Computed values

With r2SCAN, we obtain for nitrogen-doped SiGe (F-43m) with a dopant concentration of 8.7×10²⁰ atoms/cm³ (3.7% of the silicon replaced) (ordered alloy, neutral dopants in a periodic supercell, undoped r2SCAN lattice parameters) (remark: not checked against measurements) a mean linear lattice strain if the cell were freed of -0.524 %, a linear lattice strain per dopant density of -6.04 Å³ and a theoretical change in the band gap from the dopants' lattice strain alone of -0.024 eV. Calculations on 2H-MoTe₂ (space group P63/mmc) with P replacing 2.08% of the Te atoms (5.4×10²⁰ cm⁻³) (bulk layered material, neutral dopants in a periodic supercell, r2SCAN+rVV10 lattice constants of the pristine host) with r²SCAN+rVV10 (remark: not checked against measurements) yield a mean linear lattice strain if the cell were freed of -0.196 %, a lattice strain along c if the cell were freed of -0.432 %, a lattice strain perpendicular to c if the cell were freed of -0.078 %, a linear lattice strain per dopant density of -3.63 Å³ and a theoretical change in the band gap from the dopants' lattice strain alone of -0.021 eV. With r2SCAN, we obtain for SnO₂ (space group P42/mnm) with 3.12% of the Sn atoms replaced by Hf (8.6×10²⁰ cm⁻³) (periodic dopants in charge state q = 0, undoped lattice parameters from r2SCAN) (remark: not checked against measurements) a mean linear lattice strain if the cell were freed of 0.030 %, a lattice strain along c if the cell were freed of 0.009 %, a lattice strain perpendicular to c if the cell were freed of 0.040 %, a linear lattice strain per dopant density of 0.35 Å³ and a theoretical change in the band gap from the dopants' lattice strain alone of -0.010 eV. Calculations on zinc-blende SiC (3C, F-43m) containing 4.5×10²⁰ Te atoms/cm³ in place of 0.926% of the Si atoms (periodic dopants in charge state q = 0, undoped lattice parameters from r2SCAN) with r2SCAN (remark: not checked against measurements) yield a mean linear lattice strain if the cell were freed of 0.117 %, a linear lattice strain per dopant density of 2.61 Å³ and a theoretical change in the band gap from the dopants' lattice strain alone of 0.002 eV.